First-principles data

Compound  Space group  Theory  Remark  Calculated band gap E_g [eV]  experiment
Cs2S  P-3m1, trigonal  HSE06+D3  -  2.87  -
ReGaGe  I4mm, tetragonal  HSE06 hybrid DFT  -  0.43  -
AuScTe2  P-3m1, trigonal  HSE06 hybrid DFT  -  0.32  -
FeRuSi3  P21/c, monoclinic  HSE06 hybrid DFT  -  1.22  -
CuAu-ordered Ga2SbAs  P-4m2, tetragonal  G0W0 with spin-orbit coupling  -  0.51  GaAs0.5Sb0.5 (alloy, F-43m): band gap 0.81 eV
Sr2AuGe3  P6/mmm  r2SCAN meta-GGA  -  0.00  -
CuCl2  Pnnm  HSE06 hybrid DFT  -  2.93  -
TaMo2S6  Cmcm, orthorhombic  r2SCAN meta-GGA  -  0.00  -
Sr3PbMg2Mo2O12  P42/n, tetragonal  DFT (PBEsol)  -  2.03  -
BeHgSi2As4  I-4, tetragonal  HSEsol  -  1.62  -
TlLaTeSe  F-43m  r²SCAN+rVV10  -  1.63  -
CaZn2Si4As6  P3, trigonal  HSE06 hybrid DFT  -  1.34  -
Mg3CdSe4  P-43m, cubic  HSE06 hybrid DFT  -  3.03  -
Si2(CN2)N2  Aea2, orthorhombic  DD-RSH-CAM  -  7.44  -
Co4Cr2O9  P-3c1, trigonal  HSE06 hybrid DFT  -  3.37  -
Sm6CrO12  R-3  HSE06 hybrid DFT  4f levels left out  1.76  -
Bi2SeS2  R-3m, rhombohedral  r2SCAN meta-GGA  -  1.26  -
Gd2W3O12  Ia-3d  HSE06 hybrid DFT  -  6.14  -
YGaAs2  Pmc21, orthorhombic  r2SCAN meta-GGA  -  0.11  -
Ba3Nb5O14N  P2, monoclinic  r²SCANh  -  2.27  -
GaIrSe3  R3m, rhombohedral  r²SCAN+rVV10  -  0.86  -
W2TeSe3  P-6m2, hexagonal  HSE06+D3  -  1.51  -
jadeite (NaAlSi2O6)  C2/c, monoclinic  HSE06 hybrid DFT  -  7.43  -
CuBe2BS4  Pmn21  r2SCAN meta-GGA  -  2.81  -